Computed values

Q: What does PBE+D3(BJ) give for ScNbSe$_{4}$ [P$\bar{6}$m2]?
A: The E$_{form}$ is -0.92 eV atom⁻¹.

Task: estimate the WC result for MgMnTe$_{2}$ [Cm].
Answer: theoretical electronic band gap 1.15 eV

Task: estimate the PBEsol+D3(BJ) result for ordered Ge$_{1.5}$Si$_{1.5}$N$_{4}$ [R3] (-3.6% strain applied along the [0001] axis).
Answer: theoretical lowest direct band-gap energy E$_{dir}$ 3.088 eV

Q: What does PET-OMat-S (machine-learned potential) give for ordered GeS$_{0.5}$Se$_{0.5}$ [P1] (remark: doubtful: it includes the strain energy of another functional's geometry)?
A: The E$_{form}$ is -0.23 eV atom⁻¹.